DFT results

We ran GAM on Cd<sub>3</sub>Zn<sub>5</sub>Hg<sub>2</sub>S<sub>2</sub>Te<sub>8</sub> [P1] and found that its enthalpy of formation is -0.31 eV atom⁻¹.
We ran PBEsol on Cd<sub>6</sub>SSe<sub>5</sub> [P31m] and found that its enthalpy of formation is -0.57 eV atom⁻¹.
When AgCuZn<sub>2</sub> [Imma] is calculated with HSE06, the enthalpy of formation is -0.03 eV atom⁻¹.
We ran HSE06 on Ru<sub>3</sub>Nb<sub>2</sub>Ta<sub>10</sub> [Cm] (remark: doubtful: it includes the strain energy of another functional's geometry) and found that its enthalpy of formation is -0.30 eV atom⁻¹.
We ran rVV10 on Co<sub>5</sub>Si [P4/mmm] (remark: doubtful: it includes the strain energy of another functional's geometry) and found that its enthalpy of formation is -0.08 eV atom⁻¹.
When Hf<sub>8</sub>C<sub>4</sub>N [R-3m] is calculated with r2SCAN, the enthalpy of formation is -1.06 eV atom⁻¹.
We ran r2SCAN+rVV10 on Rh6CoPt2 [C2/m] (remark: doubtful: it includes the strain energy of another functional's geometry) and found that its enthalpy of formation is -0.02 eV atom⁻¹.
We ran LDA on AuIrV<sub>5</sub>Nb [Pmm2] (remark: doubtful: it includes the strain energy of another functional's geometry) and found that its enthalpy of formation is -0.24 eV atom⁻¹.